DFT results

MnFe2Ni [I4/mmm, tetragonal] | r²SCAN | states at the Fermi level per eV per atom of its element (Mn 3d) 0.43 | states at the Fermi level per eV per atom of its element (Fe 3d) 0.63 | states at the Fermi level per eV per atom of its element (Ni 3d) 0.56
SrZrBi3 [Pbcm, orthorhombic] | r2SCAN+rVV10 | states at the Fermi level per eV per atom of its element (Sr 4d) 0.34 | states at the Fermi level per eV per atom of its element (Zr 4d) 1.02 | states at the Fermi level per eV per atom of its element (Bi 6s) 0.030 | states at the Fermi level per eV per atom of its element (Bi 6p) 0.44
HgV4O10 [C2/m] | r2SCAN+U | states at the Fermi level per eV per atom of its element (Hg 5d) 0.00 | states at the Fermi level per eV per atom of its element (V 3d) 0.22 | states at the Fermi level per eV per atom of its element (O 2p) 0.023
Y4BiSbSe2 [P2/m, monoclinic] | r2SCAN+rVV10 | states at the Fermi level per eV per atom of its element (Y 4d) 0.62 | states at the Fermi level per eV per atom of its element (Bi 6s) 0.003 | states at the Fermi level per eV per atom of its element (Bi 6p) 0.13 | states at the Fermi level per eV per atom of its element (Sb 5s) 0.005 | states at the Fermi level per eV per atom of its element (Sb 5p) 0.11 | states at the Fermi level per eV per atom of its element (Se 4p) 0.059
Zr2Rh3Pt3 [Pmmm, orthorhombic] | r²SCAN | states at the Fermi level per eV per atom of its element (Zr 4d) 0.19 | states at the Fermi level per eV per atom of its element (Rh 4d) 1.05 | states at the Fermi level per eV per atom of its element (Pt 5d) 0.61
Sc2Ir5SiB2 [P4/mbm] | r²SCAN | states at the Fermi level per eV per atom of its element (Sc 3d) 0.11 | states at the Fermi level per eV per atom of its element (Ir 5d) 0.29 | states at the Fermi level per eV per atom of its element (Si 3p) 0.11 | states at the Fermi level per eV per atom of its element (B 2p) 0.076
LaPdAuIn2 [P4/nmm, tetragonal] | r²SCAN | states at the Fermi level per eV per atom of its element (La 5d) 1.04 | states at the Fermi level per eV per atom of its element (La 4f) 0.10 | states at the Fermi level per eV per atom of its element (Pd 4d) 0.28 | states at the Fermi level per eV per atom of its element (Au 5d) 0.085 | states at the Fermi level per eV per atom of its element (In 5s) 0.045 | states at the Fermi level per eV per atom of its element (In 5p) 0.58
Cr2AsP [Pmmn, orthorhombic] | r²SCAN | states at the Fermi level per eV per atom of its element (Cr 3d) 0.57 | states at the Fermi level per eV per atom of its element (As 4s) 0.011 | states at the Fermi level per eV per atom of its element (As 4p) 0.15 | states at the Fermi level per eV per atom of its element (P 3p) 0.14